formula; case; theory; remark; result
Si dangling bond with N_3 back-bonding and an added S, near the SiO₂-on-Si₃N₄ interface; 6.8 Å into the amorphous Si3N4 from interface 1; HSE06; "one site in one model; the passivant also bonds to other atoms; its rebonding leaves an atom further out short of a bond; this method missed its lab check"; isotropic HFCC (33S) of the atom with the largest spin population, charge state +2 14.4 MHz
O vacancy with added SH near the interface of amorphous HfO₂ on amorphous In₂O₃; 0.6 Å into the amorphous In2O3 from interface 1; HSE06; "one site in one model; the passivant doesn't stay bonded at the defect; its depth differs with its charge; this method missed its lab check"; isotropic HFCC (33S) of the atom with the largest spin population, charge state +4 36.0 MHz